* CaRuPtSi2 [I-4m2], Ge substituting for Si, 1 in 10: PET-OMat-S (machine-learned potential) substitution energy E_sub 0.51 eV
* B1 lead selenide, lead-site phosphorus (PPb), 1-in-16 replacement: optB88-vdW (remark: doubtful: it includes the strain energy of another functional's geometry) substitution energy E_sub 2.51 eV
* cadmium silicon phosphide [#122], phosphorus-site antimony (SbP), 1-in-16 replacement: optB86b-vdW (remark: doubtful: it includes the strain energy of another functional's geometry) substitution energy E_sub 1.04 eV
* InCdSbTe [#160], antimony-site silicon (SiSb), 1-in-7 replacement: DFT (PBEsol) (remark: doubtful) substitution energy E_sub 1.13 eV
* Pt₁₂ScY₃ [#123], yttrium-site zirconium (ZrY) (site 2 of 2), 1-in-6 replacement: DFT (PBEsol) substitution energy E_sub -0.48 eV
* ZrAuAl2 [P4/mmm], Li substituting for Au, 1 in 8: DFT (PBEsol) substitution energy E_sub 1.11 eV
* C15 Cr₂Ti, titanium-site gallium (GaTi), 1-in-8 replacement: HSE06 hybrid DFT substitution energy E_sub 0.52 eV
* MnFeCo2Ni4 [P-4m2], Au substituting for Ni (next to 4 Co, 2 Fe, 2 Mn and 4 Ni), 1 in 16: MS-B86bl (remark: doubtful: it includes the strain energy of another functional's geometry) substitution energy E_sub 0.28 eV